- AgCuAu₂Sn₂ (Cmcm, No. 63), +2.4% biaxial strain parallel to (001), zero out-of-plane strain: DFT (PBEsol) (remark: doubtful) energy relative to the unstrained structure 15.20 meV/atom
- GaAs (P63mc), on the lattice of InAs: DFT-LDA avg. NN distance rNN 2.605 angstrom, average distance from the Ga site to its 4 nearest neighbors 2.609 angstrom
- Ge3Si (P-6m2), -1% uniaxial strain along [0001]: DFT (PBEsol) average Poisson strain 0.165 %
- MnIr₃ (P6₃/mmc, No. 194): RPBE (remark: not the ground state) D(E) averaged from about 0.2 eV below to about 0.2 eV above EF 0.955 states/eV per atom, spin polarization ratio near the Fermi energy 58.48 %, highest spin moment of any atom 2.205 μ_B
- SnMgTe₂ (R3̄m, No. 166), 3 GPa: DFT (PBE) (remark: doubtful) D(E) averaged from about 0.2 eV below to about 0.2 eV above EF 0.067 states/eV per atom
- Mn₂HgCd (Fm3̄m, No. 225), [111] axis strained uniaxially by -2.4%: PET-OMat-S (machine-learned potential) energy relative to the unstrained structure 4.872 meV/atom, tension-positive uniaxial stress -3.713 GPa
- PdTe₂ (P3̄m1, No. 164), 1.5 GPa: DFT (r2SCAN) cell parameter a 4.048 angstrom, length of lattice vector c 5.152 angstrom, density ρ 8.213 g cm⁻³, avg. NN distance rNN 2.711 angstrom, minimum first-shell distance around Te 2.711 angstrom, maximum distance from Te to its first-shell neighbors 2.711 angstrom [experiment: PdTe2 (Cd(OH)2 (C6) type, P-3m1) at ambient pressure: density = 8.33 g/cm³ (single crystal, pycnometry); PdTe2 (CdI2 type (C6), P-3m1) at ambient pressure: a = 4.03, c = 5.12 Å]
- GeSSe (P3m1, No. 156): DFT-LDA volume 20.1 Å³/atom
- Mg3Al (Pm-3m): r²SCAN+rVV10 C44 32.25 GPa, Poisson's ratio (Voigt–Reuss–Hill average) 0.260, aggregate compressional wave velocity VP 6.512 km s⁻¹, transverse wave speed cT in a polycrystalline solid 3.707 km s⁻¹, Debye temperature ΘD from the average sound velocity 447.5 K
- MnFe2Ni2 (I4mm), +2% uniaxial strain along [001]: MEAM (force field) energy relative to the unstrained structure 1.645 meV/atom, tension-positive uniaxial stress 2.344 GPa
- Sn₂Ge₂SeTe₃ (Pm, No. 6): PBE0@PBE calculated E_gap 1.33 eV
- Ba₂SnPbO₆ (P4/mmm, No. 123): DFT (PBE) density ρ 7.396 g cm⁻³, avg. NN distance rNN 2.285 angstrom, cell parameter a 4.274 angstrom, length of lattice vector c 8.562 angstrom, average distance from the Sn site to its 6 nearest neighbors 2.112 angstrom
- Hf₂Zr₄C₃N₃ (Cm, No. 8), using the Hf₂Ti₄C₃N₃ cell parameters: DFT (r2SCAN) avg. NN distance rNN 2.183 angstrom, average distance from the Zr site to its 6 nearest neighbors 2.205 angstrom
- NaBiZr2O6 (P4/mmm): DFT (PBE) volume 14.2 Å³/atom
- Ni₄SiGe (P6̄m2, No. 187): MACE-MPA-0 (machine-learned potential) volume 11.4 Å³/atom
- Ga₃AlN₄ (P4̄3m, No. 215): DFT (PBEsol) minimum optical phonon frequency ω_min at the Γ point (imaginary modes negative) 189.1 cm-1
- InGaS2 (P-6m2), -3% uniaxial strain along [0001]: r²SCAN+D3(BJ) calculated direct gap Eg,dir 1.244 eV
- MgO (Fm3̄m, No. 225): B3LYP calculated direct gap Eg,dir 6.665 eV [experiment: band gap = 7.83 eV]
- BaPbZr₂O₆ (Fm3̄m, No. 225): DFT (PBEsol) Poisson's ratio (Voigt–Reuss–Hill average) 0.271, aggregate compressional wave velocity VP 6.313 km s⁻¹, transverse wave speed cT in a polycrystalline solid 3.540 km s⁻¹, Debye temperature ΘD from the average sound velocity 482.0 K
- InGaO₃ (R32, No. 155), +1% (0001) biaxial strain: DFT (PBEsol) ε⊥ (normal to the (0001) plane) -0.926 %
- Hf₃Nb₃CN₅ (P4mm, No. 99): DFT (PBEsol) D(E) averaged from about 0.4 eV below to about 0.4 eV above EF 0.370 states/eV per atom
- Ca₂CdZnO₄ (P4/mmm, No. 123): SevenNet-0 (machine-learned potential) G_VRH 57.57 GPa, VRH Young's modulus 148.0 GPa, C11 183.6 GPa, C12 80.50 GPa, C13 77.07 GPa, C33 196.1 GPa
- Au₆SnGe (Pmm2, No. 25): PET-OMAD-S (machine-learned potential) E_form -0.02 eV atom⁻¹
- BiSb₅Te₆ (P3m1, No. 156): PET-OMAD-S+D3(BJ) (machine-learned potential) volume 29.7 Å³/atom
- TaNb₇N₈ (Fmm2, No. 42), [001] axis strained uniaxially by -1%: DFT (PBEsol) maximum distance from Nb to its first-shell neighbors 2.220 angstrom, average Poisson strain 0.239 %
- WMoAl₁₀ (P312, No. 149), +2% biaxial strain parallel to (101̄0), zero out-of-plane strain: DFT (r2SCAN) D(E) averaged from about 0.4 eV below to about 0.4 eV above EF 0.190 states/eV per atom
- Ta₄Co₇Cu (C2/m, No. 12): EAM (force field) volume 13.1 Å³/atom
- Mo₂S₂SeTe (P3m1, No. 156): PBE+D3(BJ) E_form -0.70 eV atom⁻¹
- Heusler MnPd₂Ge: DFT (PBEsol) volume 14.4 Å³/atom
- Cs₃LuBr₆ (Fm3̄m, No. 225): RPBE calculated direct gap Eg,dir 4.466 eV
- face-centered cubic Ti: DFT (PBEsol) D(E) averaged from about 0.2 eV below to about 0.2 eV above EF 1.638 states/eV per atom, average vF 3.572 10⁵ m/s, G_VRH 37.77 GPa, VRH Young's modulus 102.3 GPa, C11 142.0 GPa, C12 104.9 GPa [experiment: Ti (P63/mmc): shear modulus = 45 GPa (298 K, annealed); Ti (hcp, P63/mmc): Young's modulus = 116 GPa]
- GeSb₂Se₄ (I4̄m2, No. 119): PET-OMat-S (machine-learned potential) minimum optical phonon frequency ω_min at the Γ point (imaginary modes negative) -132.0 cm-1